Relaxed structures from a DFT study of Pt on Ti's site in TiO2 (P42/mnm)

They can include metastable forms, forms that only their symmetry keeps from distorting, and reference structures, such as a clean host or a free molecule. Many lattices were held, and may come from another functional. Learned potentials proposed many of the starting structures, and made any amorphous part.

A supercell with the defect (96 O, 1 Pt and 47 Ti atoms, charge -2), relaxed in r2SCAN:
144
Lattice="0 9.1924 8.8595 9.1924 0 -8.8595 0 9.1924 -8.8595" pbc="T T T"
O 7.795 7.794 -14.75
O 8.299 5.496 -13.289
O 5.496 8.298 -13.288
O 8.29 10.095 -13.27
Ti 6.895 11.49 -13.285
Ti 9.187 4.586 -11.812
O 7.795 7.795 -11.802
Ti 4.589 9.188 -11.812
O 5.996 10.591 -11.812
O 7.794 12.39 -11.813
O 8.294 5.492 -10.333
Ti 6.893 6.894 -10.346
O 5.492 8.294 -10.333
O 3.709 10.095 -10.341
O 8.29 10.095 -10.33
Ti 6.897 11.492 -10.342
O 5.5 12.886 -10.346
O 8.29 14.676 -10.341
O 7.804 3.187 -8.859
Ti 4.595 4.597 -8.859
O 5.993 5.993 -8.86
O 3.187 7.805 -8.859
O 7.795 7.795 -8.859
Ti 4.605 9.204 -8.859
Ti 9.19 9.194 -8.859
O 5.994 10.594 -8.86
O 7.792 12.392 -8.859
Ti 9.183 13.782 -8.859
Ti 6.89 2.296 -7.389
O 5.496 3.696 -7.387
O 3.697 5.496 -7.386
O 8.294 5.492 -7.385
Ti 2.3 6.891 -7.39
Ti 6.894 6.894 -7.373
O 5.492 8.294 -7.386
O 3.709 10.095 -7.378
O 8.29 10.095 -7.389
Ti 2.303 11.495 -7.407
Ti 6.894 11.491 -7.374
O 5.499 12.886 -7.373
O 8.291 14.676 -7.378
Ti 6.89 16.082 -7.407
O 8.267 0.924 -7.314
O 0.925 8.267 -7.315
O 5.987 1.4 -5.9
O 3.2 3.2 -5.915
O 7.792 3.204 -5.901
Ti 4.599 4.594 -5.906
Ti 9.186 4.584 -5.905
O 1.401 5.987 -5.901
O 5.993 5.992 -5.916
O 3.205 7.792 -5.901
O 7.795 7.795 -5.916
Ti 0.002 9.191 -5.901
Ti 4.588 9.185 -5.906
O 1.398 10.59 -5.891
O 5.995 10.591 -5.906
O 3.213 12.405 -5.878
O 7.793 12.39 -5.906
Ti 4.597 13.788 -5.909
O 5.98 15.172 -5.879
Ti 2.3 11.49 -4.459
Ti 6.894 16.085 -4.459
Ti 2.301 2.299 -4.401
O 5.5 3.693 -4.442
O 3.694 5.498 -4.443
O 8.299 5.496 -4.43
Ti 2.304 6.889 -4.427
Ti 6.895 6.893 -4.401
O 0.904 8.288 -4.41
O 5.496 8.298 -4.43
O 3.696 10.086 -4.429
O 8.289 10.096 -4.449
Ti 6.893 11.493 -4.431
O 0.894 12.888 -4.428
O 5.499 12.886 -4.417
O 3.694 14.691 -4.417
Ti 2.302 16.085 -4.432
O 3.213 3.213 -2.981
Ti 4.599 4.594 -2.951
O 1.399 5.994 -2.954
O 5.98 5.979 -2.981
O 3.198 7.793 -2.953
O 7.795 7.795 -2.969
Ti 0.002 9.189 -2.958
Ti 4.606 9.198 -2.953
O 5.988 10.593 -2.959
O 7.792 12.397 -2.958
Ti 0.008 13.8 -2.952
Ti 4.596 13.788 -2.954
O 1.401 15.18 -2.958
O 3.205 16.985 -2.959
O 1.398 10.589 -2.943
O 3.2 12.392 -2.944
O 5.992 15.185 -2.944
Ti 2.302 2.303 -1.453
O 0.902 3.709 -1.48
O 3.693 5.499 -1.488
Ti 2.297 6.894 -1.484
Ti 6.889 6.89 -1.453
O 0.902 8.289 -1.47
O 5.483 8.29 -1.481
O 3.7 10.091 -1.474
O 8.267 10.118 -1.545
Ti 2.297 11.491 -1.487
Ti 6.891 11.493 -1.467
O 0.899 12.893 -1.473
O 5.495 12.889 -1.473
O 3.697 14.689 -1.473
Ti 2.302 16.087 -1.469
O 0.925 17.46 -1.545
Pt 0 0 0
O 1.452 1.451 0
O 3.228 3.229 0
Ti 0.005 4.605 0.001
Ti 4.594 4.598 0
O 1.4 5.993 0
O 5.964 5.964 0
O 7.741 7.741 0
O 3.198 7.791 0
Ti 4.583 9.182 0
O 1.398 10.59 0
O 6.005 10.58 0
O 3.199 12.392 0
O 1.388 15.198 -0.001
O 0.902 3.709 1.481
O 3.693 5.499 1.487
Ti 2.294 6.893 1.484
O 0.902 8.289 1.471
O 5.483 8.29 1.481
O 3.7 10.091 1.474
Ti 2.298 11.49 1.487
O 0.898 12.893 1.474
O 1.398 10.59 2.943
O 1.399 5.994 2.954
O 3.197 7.793 2.953
Ti 0.001 9.192 2.959
Ti 4.605 9.196 2.954
Ti 0.007 13.797 2.954
O 0.903 8.289 4.411
O 3.697 10.086 4.429
O 0.894 12.889 4.429
Ti 0 9.193 5.902
O 1.398 10.59 5.89

A supercell with the defect (96 O, 1 Pt and 47 Ti atoms), relaxed in r2SCAN:
144
Lattice="0 9.1924 8.8595 9.1924 0 -8.8595 0 9.1924 -8.8595" pbc="T T T"
O 7.79 7.789 -14.761
Ti 9.188 9.188 -14.735
O 8.294 5.496 -13.289
Ti 6.895 6.892 -13.281
O 5.496 8.293 -13.29
O 8.293 10.091 -13.278
O 7.794 7.792 -11.809
Ti 4.589 9.179 -11.813
O 5.996 10.591 -11.811
O 7.793 12.389 -11.811
O 8.292 5.492 -10.334
Ti 6.897 6.89 -10.331
O 5.494 8.289 -10.334
O 3.702 10.09 -10.339
O 8.293 10.091 -10.332
Ti 6.894 11.487 -10.346
O 5.495 12.89 -10.334
O 8.294 14.684 -10.339
O 7.798 3.188 -8.859
Ti 4.596 4.596 -8.858
O 5.995 5.993 -8.86
O 3.189 7.797 -8.859
O 7.793 7.792 -8.859
Ti 4.609 9.201 -8.858
O 5.995 10.591 -8.86
O 3.19 12.38 -8.859
O 7.793 12.39 -8.859
Ti 4.601 13.789 -8.859
Ti 9.175 13.781 -8.856
O 7.79 16.981 -8.859
Ti 6.891 2.298 -7.394
O 5.493 3.699 -7.383
O 3.7 5.493 -7.383
O 8.292 5.493 -7.384
Ti 2.3 6.892 -7.386
Ti 6.892 6.892 -7.382
O 5.494 8.29 -7.384
O 3.7 10.09 -7.381
O 8.293 10.091 -7.387
Ti 2.296 11.492 -7.367
Ti 6.895 11.491 -7.376
O 5.495 12.89 -7.385
O 8.294 14.684 -7.38
Ti 6.879 16.089 -7.367
O 8.277 0.915 -7.328
O 0.916 8.277 -7.328
O 5.992 1.401 -5.901
O 3.199 3.198 -5.907
O 7.791 3.2 -5.901
Ti 4.598 4.596 -5.91
Ti 9.18 4.588 -5.905
O 1.402 5.991 -5.9
O 5.994 5.994 -5.907
O 3.202 7.789 -5.9
O 7.793 7.793 -5.91
Ti 4.586 9.19 -5.906
O 1.402 10.593 -5.902
O 5.995 10.592 -5.909
O 3.198 12.39 -5.903
O 7.793 12.39 -5.908
Ti 4.592 13.785 -5.906
O 5.994 15.186 -5.903
O 3.697 0.898 -4.429
Ti 2.298 2.302 -4.432
Ti 6.889 2.303 -4.428
O 0.899 3.696 -4.429
O 5.495 3.698 -4.428
O 3.699 5.493 -4.428
O 8.294 5.496 -4.429
Ti 2.306 6.887 -4.424
Ti 6.897 6.899 -4.432
O 0.9 8.292 -4.418
O 5.497 8.294 -4.429
O 3.696 10.09 -4.43
O 8.293 10.092 -4.441
Ti 2.292 11.489 -4.422
Ti 6.887 11.498 -4.432
O 0.898 12.887 -4.43
O 5.494 12.89 -4.431
O 3.698 14.686 -4.431
Ti 2.299 16.082 -4.428
O 3.2 3.198 -2.956
Ti 0 4.587 -2.951
Ti 4.602 4.599 -2.952
O 1.401 5.994 -2.95
O 5.995 5.994 -2.956
O 3.198 7.792 -2.95
O 7.791 7.79 -2.958
Ti 4.605 9.197 -2.954
O 5.992 10.594 -2.959
O 3.199 12.39 -2.952
O 7.791 12.393 -2.959
Ti 0.008 13.796 -2.95
O 1.402 15.183 -2.959
O 5.994 15.185 -2.952
O 3.201 16.982 -2.958
Ti 0.002 9.189 -2.942
O 1.4 10.591 -2.95
Ti 4.592 13.79 -2.95
Ti 2.312 2.3 -1.485
O 0.9 3.699 -1.479
O 3.699 5.493 -1.474
Ti 2.302 6.893 -1.478
Ti 6.896 6.897 -1.488
O 0.9 8.292 -1.472
O 5.493 8.294 -1.479
O 3.699 10.093 -1.475
O 8.276 10.108 -1.531
Ti 2.298 11.495 -1.472
Ti 6.89 11.499 -1.47
O 0.902 12.891 -1.474
O 5.493 12.891 -1.476
O 3.699 14.685 -1.477
Ti 2.3 16.083 -1.462
O 0.915 17.468 -1.532
Pt 0 -0.001 0.001
O 1.404 1.402 -0.001
Ti 0.015 4.604 0
O 1.4 5.993 0
O 6.004 6.002 -0.001
O 3.199 7.792 0
Ti 0 9.191 0.002
Ti 4.584 9.186 -0.002
O 1.4 10.591 0
O 6.003 10.587 0
O 3.198 12.39 0
O 1.395 15.196 0
O 0.898 3.699 1.48
O 3.699 5.493 1.474
Ti 2.3 6.893 1.489
O 0.9 8.292 1.473
O 5.492 8.294 1.479
O 3.699 10.094 1.475
Ti 2.295 11.493 1.478
O 0.901 12.891 1.475
Ti 0.001 9.192 2.945
O 1.4 5.994 2.951
O 3.198 7.792 2.951
Ti 4.6 9.203 2.955
O 1.399 10.591 2.95
Ti 0.002 13.8 2.953
O 0.9 8.292 4.418
Ti 0.004 9.202 5.879
O 1.403 10.594 5.901
